DFT results

According to r²SCAN, Cr$_{2}$U$_{2}$C$_{3}$ (space group C2/m, No. 12) has a ⟨ε$_{2}$^inter⟩ (λ = 800–2500 nm) of 53.3, a mean absorption cross section per unit volume of a small sphere in water at wavelengths from 700 to 1350 nm of 4.1 μm² per μm³ and a mean absorption cross section per unit volume of a small sphere in water at wavelengths from 400 to 700 nm of 12.4 μm² per μm³.
According to r²SCAN+U, with HSE06's ε∞, Ca4CrRhV2O12 (space group P-1) has an ε(0) of 48.3.
According to r²SCAN, Pt$_{2}$K$_{2}$Ge (space group P$\bar{3}$m1, No. 164) has a formation energy per atom of -0.32 eV per atom.
According to r²SCAN+rVV10, Tl$_{2}$GeCl$_{6}$ (space group Fm$\bar{3}$m, No. 225) has a net spin moment of 0.00 μ_B/atom.
At the HSE06 level, PtBr$_{2}$ (space group Pnnm, No. 58) shows a calculated minimum direct energy gap of 2.87 eV.
According to r²SCAN, Sc7Zn3B12 (space group Pmmm) has a cell volume per atom of 11.2 Å³/atom.
According to r²SCAN, Reuss's bound at 300 K, Co$_{2}$MgO$_{4}$ (space group P4$_{1}$22, No. 91) has a bulk modulus in the Reuss approximation at T = 300 K from the r2SCAN meta-GGA of 193.3 GPa.
At the PBEsol level, Y$_{3}$As$_{2}$Se (space group Immm, No. 71) shows an electrical resistivity at 300 K of 16.4 μΩ-cm.
According to r²SCAN, a (131)-oriented Sc$_{3}$CS$_{2}$ surface (space group C2/m, No. 12) has a work function Φ of 2.88 eV.
According to r²SCAN, Ga$_{8}$AuMg$_{2}$ (space group P4/mmm, No. 123) has a net spin moment of 0.00 μ_B/atom.
At the r²SCAN with the gap of HSE06, with independent particles level, ScHf2Ir2PtBiSb2 (space group Imm2) shows a film k at 365 nm of 2.49 and a film RI at 365 nm of 4.11.
According to r²SCAN, Mo5Si2As (space group Fmmm) has a calculated density of 8.77 g/cm3, an energy above the convex hull of competing phases of 82 meV per atom, an E$_{coh}$ of 5.33 eV per atom and a N(E$_{F}$) of 0.83 per eV per atom.
At the time-dependent r²SCAN level, Os$_{7}$V$_{2}$C (space group P6$_{3}$/mmc, No. 194) shows a position of the main maximum of −Im(1/ε) in TD-DFT of 30.2 eV.
According to HSE06 with spin-orbit coupling where it matters, at 300 K, Be$_{3}$P$_{2}$ (space group Ibam, No. 72) has a hole density-of-states effective mass (HSE06) of 0.25 m_e.
According to strained cells' levels (r²SCAN, without spin-orbit coupling), MoLiO$_{2}$ (space group P$\bar{1}$, No. 2) has an electron DP constant of 2.5 eV.
At the r²SCAN+rVV10 level, the (100) surface of Hg3CdTe4 (space group P-43m) shows a surface energy σ of 0.23 J/m².